We ran r2SCAN+rVV10 on a (100)-oriented tetragonal HfO2 film (P42/nmc) sandwiched between short-circuited silicon-terminated CoSi2(001) electrodes (8 cation planes thick, clamped to the polar phase's lattice, pseudocubic indices, fourfold axis in the plane along the polar phase's long axis, fluorite-type CoSi2 strained to fit the film, abrupt single-domain model) (remark: not checked against measurements) and found that its second in-plane principal strain ε_2 of the electrode lattice-matched to the film (tension positive) is -5.6 % and its first principal strain ε_1 of the electrode lattice-matched to the film (tension positive) is -1.6 %.